First-principles data

B2GP-PLYP-D3(BJ)//ωB97X-D3(BJ) gives the gas-phase ion-pair formation e⁻ + Zr(NH2)2(NMe2) → Zr(NH2)2⁺ + NMe2⁻ + e⁻ (remark: not checked against measurements) a thermochemical threshold energy at 0 K of 9.60 eV. r2SCAN-D4//ωB97X-D3(BJ) predicts that the gas-phase dissociative ionization e⁻ + SiMe2(OSiH3) → SiMe2⁺ + SiH3O + 2 e⁻ (remark: not checked against measurements) has a thermochemical threshold energy at 0 K of 12.15 eV.